{"formula": "YIrInGa4", "sg": "P4/mmm", "xc": "SevenNet-l3i5 (machine-learned potential)", "E_f [eV atom⁻¹]": -0.5}